Calculated properties

SnCuO$_{2}$ in P4mm / LDA / density of states within about 0.2 eV of the Fermi level: 0.367 states/eV per atom / mean Fermi velocity: 3.707 10⁵ m/s
MgAg$_{2}$ in Cmcm, at 4 GPa / WC (remark: doubtful: it relaxed to a cell whose proportions differ from the given one's by over 8%; without LO-TO splitting) / highest zone-center phonon: 292 cm-1
zirconium orthosilicate (ZrSiO$_{4}$) in Cmmm, at 12 GPa / PBEsol / lattice constant a: 6.285 Å / lattice constant b: 6.436 Å / lattice constant c: 2.921 Å / density: 5.152 g/cm³ / mean distance to the nearest neighbour: 1.829 Å / shortest distance from Si to its first shell of neighbours: 1.744 Å [measured: ZrSiO4 (zircon, I41/amd) at ambient pressure: density 4.69 g/cm³ (298 K)]
In$_{5}$GaP$_{3}$As$_{3}$ in Cm / PBEsol / formation energy: -0.21 eV/atom
Tm3YCo2Ga6 in P63/mmc / PBE (remark: 4f levels left out) / calculated gap between filled and empty bands at the mesh's k-points, which can be wider than the band gap (0 if under 0.1 eV): 0.00 eV
CoCaCr$_{4}$O$_{8}$ in F$\bar{4}$3m / HSE06 (remark: not the ground state) / magnetic moment: 1.07 μB/atom
YFe$_{3}$GaBi in P$\bar{6}$m2 / PBEsol / density of states within about 0.4 eV of the Fermi level: 0.659 states/eV per atom / largest spin moment on one atom: 2.061 μB
Ca$_{2}$ZrFeO$_{6}$ in Fm$\bar{3}$m / PBE / density of states within about 0.2 eV of the Fermi level: 0.350 states/eV per atom / spin polarisation near the Fermi level: -100 % / largest spin moment on one atom: 1.676 μB
GeBiSbS4 in I-4m2 / LDA / volume: 22.9 Å³/atom
W$_{2}$MoSi$_{6}$ in C2/m, -1.2% uniaxial strain along [001] / PBE / longest distance from W to its first shell of neighbours: 2.638 Å / mean transverse strain: 0.233 %
Li$_{2}$PbGeS$_{4}$ in I$\bar{4}$ / SevenNet-0+D3(BJ) (machine-learned potential) / volume: 22.9 Å³/atom
potassium tetrafluoroindate (KInF$_{4}$) in I$\bar{4}$m2 / PBEsol / calculated band gap: 4.08 eV
lead tetrafluorostannate (PbSnF$_{4}$) in C222$_{1}$, +2% biaxial strain in the (010) plane / r²SCAN / volume: 18.2 Å³/atom
Cs$_{2}$Au$_{2}$I$_{3}$Cl$_{3}$ in Fmm2, +1.2% uniaxial strain along [001] / HSE06@PBE / calculated band gap: 1.02 eV
Sr3HfTi2O9 in P4/mmm, +1.2% uniaxial strain along [001] / PBEsol / calculated smallest direct gap: 2.029 eV
Cs$_{3}$CrO$_{3}$ in P2$_{1}$3 / PBE+U / magnetic moment: 0.43 μB/atom